Calculated properties

| Compound | Symmetry | Functional | Result |
|---|---|---|---|
| LiTlTc2O8 | C2/m | DFT (r2SCAN) | electrons per atom (filled shells, O 2p) 4.7; band centre from the valence band top (filled shells, O 2p) -2.25 eV |
| C10H12Br4N2Pb | C2/m | r2SCAN+rVV10 | electrons per atom (filled shells, N 2p) 2.9; band centre from the valence band top (filled shells, N 2p) -7.64 eV; electrons per atom (filled shells, H 1s) 0.6; band centre from the valence band top (filled shells, H 1s) -6.23 eV; electrons per atom (filled shells, Pb 6s) 2.0; band centre from the valence band top (filled shells, Pb 6s) -6.45 eV |
| Sr3SbAs | P21/c | r2SCAN+rVV10 | electrons per atom (filled shells, Sb 5s) 1.8; band centre from the valence band top (filled shells, Sb 5s) -8.23 eV; electrons per atom (filled shells, Sb 5p) 4.9; band centre from the valence band top (filled shells, Sb 5p) -1.35 eV; electrons per atom (filled shells, As 4s) 1.8; band centre from the valence band top (filled shells, As 4s) -9.19 eV |
| MnPt12In3 | P4/mmm | DFT (r2SCAN) | electrons per atom (filled shells, Mn 3d) 5.5; band centre from the Fermi level (filled shells, Mn 3d) -2.83 eV; electrons per atom (filled shells, Pt 5d) 9.0; band centre from the Fermi level (filled shells, Pt 5d) -3.22 eV; electrons per atom (filled shells, In 5s) 1.2; band centre from the Fermi level (filled shells, In 5s) -6.45 eV |
| C28H32O4S2 | P-1 | r2SCAN+rVV10 | electrons per atom (filled shells, C 2p) 2.8; band centre from the valence band top (filled shells, C 2p) -5.53 eV; electrons per atom (filled shells, H 1s) 0.7; band centre from the valence band top (filled shells, H 1s) -5.79 eV; electrons per atom (filled shells, O 2p) 4.2; band centre from the valence band top (filled shells, O 2p) -5.13 eV |
| Li3MnCr2Se6 | C2/m | DFT (r2SCAN) | electrons per atom (filled shells, Mn 3d) 5.3; band centre from the Fermi level (filled shells, Mn 3d) -3.41 eV; electrons per atom (filled shells, Cr 3d) 4.7; band centre from the Fermi level (filled shells, Cr 3d) -2.40 eV; electrons per atom (filled shells, Se 4p) 4.9; band centre from the Fermi level (filled shells, Se 4p) -2.97 eV |
| La2Ir5B2 | R-3m | DFT (r2SCAN) | electrons per atom (filled shells, B 2p) 2.5; band centre from the Fermi level (filled shells, B 2p) -4.87 eV |
| Na2AgSbI6 | R3 | r2SCAN+rVV10 | electrons per atom (filled shells, Ag 4d) 9.9; band centre from the valence band top (filled shells, Ag 4d) -3.05 eV; electrons per atom (filled shells, Sb 5s) 2.0; band centre from the valence band top (filled shells, Sb 5s) -8.43 eV; electrons per atom (filled shells, Sb 5p) 2.4; electrons per atom (filled shells, I 5p) 5.4 |
| KAgCr2O7 | Pnma | DFT (r2SCAN) | electrons per atom (filled shells, K 3p) 6.0; band centre from the valence band top (filled shells, K 3p) -11.69 eV; electrons per atom (filled shells, Ag 4d) 9.7; band centre from the valence band top (filled shells, Ag 4d) -1.88 eV; electrons per atom (filled shells, Cr 3d) 3.9; band centre from the valence band top (filled shells, Cr 3d) -4.69 eV |
| Pd2CrTe6 | C2/m | r2SCAN+rVV10 | electrons per atom (filled shells, Te 5p) 4.2; band centre from the Fermi level (filled shells, Te 5p) -2.90 eV |
| KTa2Te4 | C2/m | r2SCAN+rVV10 | electrons per atom (filled shells, Te 5p) 4.4; band centre from the Fermi level (filled shells, Te 5p) -2.79 eV |
| Ta3Te2 | I4/mmm | r2SCAN+rVV10 | electrons per atom (filled shells, Ta 5d) 4.1; band centre from the Fermi level (filled shells, Ta 5d) -2.71 eV; electrons per atom (filled shells, Te 5s) 1.8; band centre from the Fermi level (filled shells, Te 5s) -12.34 eV; electrons per atom (filled shells, Te 5p) 4.2; band centre from the Fermi level (filled shells, Te 5p) -4.27 eV |
| ScFe2In | Pmma | DFT (r2SCAN) | electrons per atom (filled shells, Sc 3d) 1.9; band centre from the Fermi level (filled shells, Sc 3d) -1.89 eV; electrons per atom (filled shells, Fe 3d) 6.8; band centre from the Fermi level (filled shells, Fe 3d) -2.48 eV; electrons per atom (filled shells, In 5s) 1.2; band centre from the Fermi level (filled shells, In 5s) -6.24 eV |
| V2GaAl2 | C2/c | DFT (r2SCAN) | electrons per atom (filled shells, V 3d) 4.0; band centre from the Fermi level (filled shells, V 3d) -1.72 eV; electrons per atom (filled shells, Ga 4s) 1.1; band centre from the Fermi level (filled shells, Ga 4s) -7.17 eV; electrons per atom (filled shells, Ga 4p) 2.4; band centre from the Fermi level (filled shells, Ga 4p) -3.97 eV |
| Ca5Ga9 | Cmcm | DFT (r2SCAN) | electrons per atom (filled shells, Ga 4s) 1.2; band centre from the Fermi level (filled shells, Ga 4s) -6.64 eV; electrons per atom (filled shells, Ga 4p) 2.6; band centre from the Fermi level (filled shells, Ga 4p) -2.80 eV |
| CuSc2B4O10 | P21/c | r2SCAN+U | electrons per atom (filled shells, Cu 3d) 9.2; band centre from the valence band top (filled shells, Cu 3d) -3.27 eV; electrons per atom (filled shells, Sc 3d) 1.1; band centre from the valence band top (filled shells, Sc 3d) -3.18 eV; electrons per atom (filled shells, B 2p) 1.0; band centre from the valence band top (filled shells, B 2p) -5.87 eV |
| RbAg4Br7 | Immm | r2SCAN+rVV10 | electrons per atom (filled shells, Rb 4p) 6.0; band centre from the Fermi level (filled shells, Rb 4p) -9.92 eV; electrons per atom (filled shells, Ag 4d) 9.8; band centre from the Fermi level (filled shells, Ag 4d) -3.14 eV; electrons per atom (filled shells, Br 4p) 5.5; band centre from the Fermi level (filled shells, Br 4p) -2.41 eV |
| Sr6Ga3O | Cmc21 | DFT (r2SCAN) | electrons per atom (filled shells, Ga 4s) 1.6; band centre from the Fermi level (filled shells, Ga 4s) -5.70 eV; electrons per atom (filled shells, Ga 4p) 3.1; band centre from the Fermi level (filled shells, Ga 4p) -1.04 eV; electrons per atom (filled shells, O 2p) 5.4; band centre from the Fermi level (filled shells, O 2p) -3.94 eV |
| GaTaOBr4 | C2 | r2SCAN+rVV10 | electrons per atom (filled shells, O 2p) 4.8; band centre from the valence band top (filled shells, O 2p) -4.04 eV; electrons per atom (filled shells, Br 4p) 5.2; band centre from the valence band top (filled shells, Br 4p) -2.37 eV |
| Y2AgIn3 | P3m1 | DFT (r2SCAN) | electrons per atom (filled shells, In 5p) 2.4; band centre from the Fermi level (filled shells, In 5p) -2.60 eV |
| Sc5Ga2Ge | I4/mcm | DFT (r2SCAN) | electrons per atom (filled shells, Sc 3d) 1.8; band centre from the Fermi level (filled shells, Sc 3d) -1.50 eV; electrons per atom (filled shells, Ga 4s) 1.2; band centre from the Fermi level (filled shells, Ga 4s) -6.59 eV; electrons per atom (filled shells, Ga 4p) 2.7; band centre from the Fermi level (filled shells, Ga 4p) -2.07 eV |
| SiO2 (silica) | C2/m | DFT (r2SCAN) | electrons per atom (filled shells, Si 3p) 0.9; band centre from the valence band top (filled shells, Si 3p) -4.58 eV; electrons per atom (filled shells, O 2p) 5.2; band centre from the valence band top (filled shells, O 2p) -2.69 eV |
| Na3Tl3PuI8 | R-3m | r2SCAN+U | electrons per atom (filled shells, I 5p) 5.4; band centre from the valence band top (filled shells, I 5p) -4.10 eV |
| MgInGa4 | F-43m | DFT (r2SCAN) | electrons per atom (filled shells, In 5s) 1.4; band centre from the Fermi level (filled shells, In 5s) -4.12 eV; electrons per atom (filled shells, In 5p) 1.7; band centre from the Fermi level (filled shells, In 5p) -3.95 eV; electrons per atom (filled shells, Ga 4s) 1.2; band centre from the Fermi level (filled shells, Ga 4s) -5.57 eV |
| Mn2CrVTe6 | R3 | r2SCAN+rVV10 | electrons per atom (filled shells, Te 5s) 1.8; band centre from the Fermi level (filled shells, Te 5s) -11.40 eV; electrons per atom (filled shells, Te 5p) 4.5; band centre from the Fermi level (filled shells, Te 5p) -3.01 eV |
| PdAu3F9 | Cc | DFT (r2SCAN) | electrons per atom (filled shells, Pd 4d) 7.7; band centre from the Fermi level (filled shells, Pd 4d) -4.22 eV; electrons per atom (filled shells, Au 5d) 9.2; band centre from the Fermi level (filled shells, Au 5d) -2.83 eV; electrons per atom (filled shells, F 2p) 5.5; band centre from the Fermi level (filled shells, F 2p) -4.35 eV |
| NaClO4·2H2O | P-1 | r2SCAN+rVV10 | electrons per atom (filled shells, H 1s) 0.3; band centre from the valence band top (filled shells, H 1s) -6.01 eV; electrons per atom (filled shells, Cl 3p) 1.4; band centre from the valence band top (filled shells, Cl 3p) -7.08 eV; electrons per atom (filled shells, O 2p) 4.8; band centre from the valence band top (filled shells, O 2p) -2.61 eV |
| PtTi3Te6 | R-3 | DFT (r2SCAN) | electrons per atom (filled shells, Te 5p) 4.4; band centre from the Fermi level (filled shells, Te 5p) -3.50 eV |
| ZnCr2SnO6 | R3 | r2SCAN+U | electrons per atom (filled shells, Sn 5p) 0.9; band centre from the valence band top (filled shells, Sn 5p) -4.80 eV; electrons per atom (filled shells, O 2p) 5.1; band centre from the valence band top (filled shells, O 2p) -3.45 eV |
| Tl2LaNpSe4 | P2/m | r2SCAN+rVV10 | electrons per atom (filled shells, Np 6d) 1.9; electrons per atom (filled shells, Np 5f) 4.2; band centre from the valence band top (filled shells, Np 5f) -0.68 eV; electrons per atom (filled shells, Se 4p) 4.5; band centre from the valence band top (filled shells, Se 4p) -2.74 eV |
| HgIn2ThI6 | R3 | r2SCAN+rVV10 | electrons per atom (filled shells, Hg 5d) 10; band centre from the valence band top (filled shells, Hg 5d) -5.14 eV; electrons per atom (filled shells, In 5s) 1.9; band centre from the valence band top (filled shells, In 5s) -3.03 eV; electrons per atom (filled shells, In 5p) 1.0; electrons per atom (filled shells, Th 6d) 2.3 |
| BiAlTeCl4 | I-4 | r2SCAN+rVV10 | electrons per atom (filled shells, Bi 6s) 1.9; band centre from the valence band top (filled shells, Bi 6s) -9.84 eV; electrons per atom (filled shells, Bi 6p) 2.3; electrons per atom (filled shells, Al 3p) 1.5; electrons per atom (filled shells, Te 5s) 1.9; band centre from the valence band top (filled shells, Te 5s) -9.69 eV |